With RPBE, we obtain for Mg2Rh4GaGe (112) (space group P4/mmm) a RPBE E_ads(H2O, molecular) of -0.43 eV. With r²SCAN, we obtain for AgGe2Te3 (space group C2/m) a volume per atom of 30.8 Å³/atom. Calculations on chromium tritelluride (space group P21/c) with r²SCAN+rVV10 yield an area-normalized exfoliation energy of 19.9 meV/Å^2 and an E_exf (no vdW term) of 4.81 meV/Å^2. With r²SCAN+rVV10, we obtain for ZnBeSe2 (space group P-4m2) a volume per atom of 19.7 Å³/atom. With r²SCAN, we obtain for V6SiC3 (space group P21/m) a magnetic moment per atom of 0.00 μ_B/atom. Calculations on La3Cu4 (space group Immm) with r²SCAN yield an RMS Fermi velocity vF,rms of 3.60 10⁵ m/s, a Drude plasma frequency for E ∥ a of 3.01 eV, a plasma energy along the b direction of 2.71 eV and an ωp (E ∥ c) of 3.83 eV. Calculations on the (201) surface of HfIn (space group P4/mmm) with r²SCAN+rVV10 yield a surface energy of 1.78 J/m². With HSE, we obtain for Cd4BeSe5 (space group I-4) a calculated energy gap of 1.93 eV.